Computed values

Ir (Fm3̄m, no. 225), point defect Cᵢ, energetically preferred site, surrounded by 6 Ir, C chemical potential set by diamond by RPBE on rescaled r2SCAN geometries (remark: the same calculation in r2SCAN missed its lab check on heats of solution) => energy of solution ΔE_sol (ZPE not included) 2.46 eV
3-atom Au cluster on the bare, p(2×2)-reconstructed Si(100) surface with buckled dimers, lowest-energy isomer identified, without surface reaction by rev-vdW-DF2 (remark: the same calculation in r2SCAN+rVV10 missed its lab check; may include a change of the surface itself; rests on an intact structure that is metastable against reacting with the surface) => average adatom–adatom binding energy per atom of the cluster, isolated-adatom reference (positive = attractive) -0.02 eV, energy required to detach a single atom from the cluster onto the bare surface as an isolated adatom -0.17 eV, per-atom energy with the bulk metal as zero 0.06 eV, cluster binding energy per atom with respect to atoms in vacuum (> 0 if bound) 3.31 eV
substitutional Sb on the Ga site in freestanding GaTe monolayer by r2SCAN+rVV10 (remark: not checked against measurements) => E_f (q = 0) vs. solid Sb and solid Ga 1.99 eV
Si0.5Ge0.5(100), with OH on each dimer's Si and H on its Ge, on alternate sides of the row, surface Si atom (bonded to O, Si and Ge, and to O of the adsorbate; 1.4 Å below the adsorbate-free surface's top heavy atom) beside reacted acetic acid (inserted into a surface Ge-Si bond), coverage 0.82 per nm² by r2SCAN ΔSCF on r2SCAN+rVV10 geometries (remark: one random arrangement of the alloy; other products may be lower) => Si 2p3/2 XPS peak position on a binding-energy scale zeroed at the adsorbate-free surface's vacuum level and calibrated with one measured line 105.28 eV, Si 2p3/2 binding energy shift relative to the substrate peak 1.65 eV, initial-state Si 2p3/2 chemical shift referenced to the substrate signal 0.88 eV, final-state (screening) contribution to the Si 2p3/2 binding energy shift from the substrate line 0.77 eV